Computed values

GdYAl4 in #216 | DFT (r2SCAN) | surface energy of the most stable facet and termination: 1.42 J/m²
Sc5SbTe5 in C2/m | DFT (r2SCAN) | surface energy of the most stable facet and termination: 0.36 J/m²
Fe7Co2 in P-3m1 | r2SCAN+rVV10 | surface energy of the most stable facet and termination: 2.93 J/m² | electron work function for the energetically most favorable surface orientation and termination: 5.01 eV
ThAlGe in #63 | DFT (r2SCAN) | surface energy of the most stable facet and termination: 1.03 J/m²
U2AlC2 in I4/mmm | r2SCAN+rVV10 | surface energy of the most stable facet and termination: 1.51 J/m² | electron work function for the energetically most favorable surface orientation and termination: 2.81 eV
Zr5SiSb3 in P63/mcm | r2SCAN+rVV10 | surface energy of the most stable facet and termination: 0.89 J/m² | electron work function for the energetically most favorable surface orientation and termination: 4.27 eV
Y5SnS4 in #87 | r2SCAN+rVV10 | surface energy of the most stable facet and termination: 0.73 J/m² | electron work function for the energetically most favorable surface orientation and termination: 2.93 eV
MnCoP in #62 | DFT (r2SCAN) | surface energy of the most stable facet and termination: 1.47 J/m² | electron work function for the energetically most favorable surface orientation and termination: 4.95 eV
Hf3Tc2Ni in P4/mmm | DFT (r2SCAN) | surface energy of the most stable facet and termination: 1.60 J/m² | electron work function for the energetically most favorable surface orientation and termination: 3.30 eV
BiNb3Te3 in #176 | r2SCAN+rVV10 | surface energy of the most stable facet and termination: 0.46 J/m² | electron work function for the energetically most favorable surface orientation and termination: 4.79 eV
Zr3O in #167 | DFT (r2SCAN) | surface energy of the most stable facet and termination: 1.79 J/m²
Li2Cu2ZrSe4 in #12 | r2SCAN+rVV10 | surface energy of the most stable facet and termination: 0.26 J/m²
Zr2Mn3Os in #194 | DFT (r2SCAN) | surface energy of the most stable facet and termination: 1.75 J/m² | electron work function for the energetically most favorable surface orientation and termination: 4.03 eV
Ta5W in #12 | DFT (PBEsol) | surface energy of the most stable facet and termination: 2.62 J/m² | electron work function for the energetically most favorable surface orientation and termination: 4.89 eV
Sc4Ni2Hg5 in #139 | DFT (r2SCAN) | surface energy of the most stable facet and termination: 0.37 J/m² | electron work function for the energetically most favorable surface orientation and termination: 4.12 eV
Cu7Si in #225 | DFT (r2SCAN) | surface energy of the most stable facet and termination: 1.26 J/m² | electron work function for the energetically most favorable surface orientation and termination: 4.85 eV
Zr2IrAl3 in #194 | DFT (r2SCAN) | surface energy of the most stable facet and termination: 1.69 J/m²
Zr7N8 in #2 | DFT (r2SCAN) | surface energy of the most stable facet and termination: 1.42 J/m² | electron work function for the energetically most favorable surface orientation and termination: 2.30 eV
Hf4C3N in R-3m | DFT (r2SCAN) | surface energy of the most stable facet and termination: 1.81 J/m² | electron work function for the energetically most favorable surface orientation and termination: 3.24 eV
Y4Zn3In in #229 | DFT (r2SCAN) | surface energy of the most stable facet and termination: 1.06 J/m²
Ba7Sb3O2 in #139 | r2SCAN+rVV10 | surface energy of the most stable facet and termination: 0.40 J/m² | electron work function for the energetically most favorable surface orientation and termination: 2.21 eV
Sc4InN3 in #194 | DFT (r2SCAN) | surface energy of the most stable facet and termination: 1.04 J/m² | electron work function for the energetically most favorable surface orientation and termination: 4.36 eV
Sc8As4Se3 in #12 | DFT (r2SCAN) | surface energy of the most stable facet and termination: 0.51 J/m² | electron work function for the energetically most favorable surface orientation and termination: 3.28 eV
Y3MgIn in #63 | DFT (r2SCAN) | surface energy of the most stable facet and termination: 0.94 J/m²